DFT results

We ran GW (G0W0@HSE06) on MgMnSe2 (P-4m2) (at 3 GPa) and found that its calculated electronic band gap is 3.18 eV.
We ran PBEsol on RbKLiP (P21/m) and found that its calculated electronic band gap is 0.96 eV.
When NaPdAu3C6N6 (P312) (at 8 GPa) is calculated with OFR2, the calculated electronic band gap is 0.00 eV.
When C₄H₃N₃ (Pc, no. 7) (at 1.5 GPa) is calculated with HSE06+D3(BJ), the calculated electronic band gap is 5.41 eV.